Simulation summary

Si-terminated C49-TiSi2(021) (lattice parameters a < c < b) covered with atomic carbon, 1.36 nm² surface supercell; RPBE//rev-vdW-DF2 (remark: not checked against measurements); mean formation energy per adsorbate (0.7 per nm², against CH4(g) and H2(g)): 1.63 eV; mean formation energy per adsorbate (2.2 per nm², against CH4(g) and H2(g)): 1.63 eV; mean formation energy per adsorbate (3.7 per nm², against CH4(g) and H2(g)): 1.64 eV; mean formation energy per adsorbate (5.9 per nm², against CH4(g) and H2(g)): 2.03 eV; mean formation energy per adsorbate (7.4 per nm², against CH4(g) and H2(g)): 2.12 eV
an adlayer of OH on Rh(211), 1.07 nm² cell; RPBE//rev-vdW-DF2; mean formation energy per adsorbate (15.9 per nm², against H2O(g) and H2(g)): 0.59 eV; mean formation energy per adsorbate (16.9 per nm², against H2O(g) and H2(g)): 0.65 eV
CHC(ads) on Pt(111), 1.29 nm² surface supercell; RPBE//rev-vdW-DF2; mean formation energy per adsorbate (0.8 per nm², against CH4(g) and H2(g)): 3.72 eV
an adlayer of N(CH3)2 on Si/Ti-terminated Ti5Si3(0001), 1.44 nm² cell; optB88-vdW//rev-vdW-DF2 (remark: not checked against measurements; the surface itself rearranges; its magnetic state may differ from rev-vdW-DF2's); mean formation energy per adsorbate (4.9 per nm², against CH4(g), NH3(g) and H2(g)): 0.81 eV
adlayer of CoCp on Co/Si-terminated CoSi2(110), 1.21 nm² surface supercell; rev-vdW-DF2 (remark: not checked against measurements; lies above a mixture of thinner and denser layers in rev-vdW-DF2); mean formation energy per adsorbate (4.1 per nm², against Co(s), CH4(g) and H2(g)): 5.31 eV
adlayer of MoCp on Si-terminated tetragonal MoSi2(112), 1.24 nm² surface supercell; optB88-vdW//rev-vdW-DF2 (remark: not checked against measurements); mean formation energy per adsorbate (0.8 per nm², against Mo(s), CH4(g) and H2(g)): 3.42 eV; mean formation energy per adsorbate (1.6 per nm², against Mo(s), CH4(g) and H2(g)): 3.42 eV; mean formation energy per adsorbate (2.4 per nm², against Mo(s), CH4(g) and H2(g)): 3.50 eV; mean formation energy per adsorbate (3.2 per nm², against Mo(s), CH4(g) and H2(g)): 3.54 eV; mean formation energy per adsorbate (4.0 per nm², against Mo(s), CH4(g) and H2(g)): 4.14 eV
atomic C overlayer on the mixed Sc/Si termination of ScSi(010) (axis convention c < a < b), 1.16 nm² surface supercell; optB88-vdW//rev-vdW-DF2 (remark: not checked against measurements; lies above a mixture of thinner and denser layers in rev-vdW-DF2); mean formation energy per adsorbate (3.4 per nm², against CH4(g) and H2(g)): 2.13 eV; mean formation energy per adsorbate (5.2 per nm², against CH4(g) and H2(g)): 2.11 eV
C2H5(ads) on Mo(110), 1.12 nm² surface supercell; r2SCAN+rVV10//rev-vdW-DF2 (remark: a forced packing, past saturation); mean formation energy per adsorbate (9.8 per nm², against CH4(g) and H2(g)): 1.65 eV
Al(CH3)(ads) on Cu(111), 0.9 nm² surface supercell; rev-vdW-DF2 (remark: not checked against measurements; lies above a mixture of thinner and denser layers in rev-vdW-DF2); mean formation energy per adsorbate (3.3 per nm², against Al(s), CH4(g) and H2(g)): -0.12 eV; mean formation energy per adsorbate (11.1 per nm², against Al(s), CH4(g) and H2(g)): 0.41 eV
CHC(ads) on Ru(0001), 1.02 nm² surface supercell; r2SCAN+rVV10//rev-vdW-DF2; mean formation energy per adsorbate (1.0 per nm², against CH4(g) and H2(g)): 1.99 eV; mean formation energy per adsorbate (2.9 per nm², against CH4(g) and H2(g)): 2.07 eV; mean formation energy per adsorbate (3.9 per nm², against CH4(g) and H2(g)): 2.14 eV; mean formation energy per adsorbate (4.9 per nm², against CH4(g) and H2(g)): 2.32 eV; mean formation energy per adsorbate (5.9 per nm², against CH4(g) and H2(g)): 2.43 eV; mean formation energy per adsorbate (6.9 per nm², against CH4(g) and H2(g)): 2.60 eV
atomic F adlayer on Si-terminated Mo5Si3(110), 1.01 nm² surface supercell; optB88-vdW//rev-vdW-DF2 (remark: not checked against measurements); mean formation energy per adsorbate (1.0 per nm², against F2(g)): -3.91 eV; mean formation energy per adsorbate (4.0 per nm², against F2(g)): -3.86 eV; mean formation energy per adsorbate (6.0 per nm², against F2(g)): -3.84 eV; mean formation energy per adsorbate (8.0 per nm², against F2(g)): -3.78 eV; mean formation energy per adsorbate (9.9 per nm², against F2(g)): -3.75 eV; mean formation energy per adsorbate (11.9 per nm², against F2(g)): -3.72 eV
an adlayer of NH2 on Si-terminated Mo3Si(110), 1.35 nm² cell; RPBE//rev-vdW-DF2 (remark: not checked against measurements; the surface itself rearranges; at best metastable in rev-vdW-DF2); mean formation energy per adsorbate (15.5 per nm², against NH3(g) and H2(g)): 0.54 eV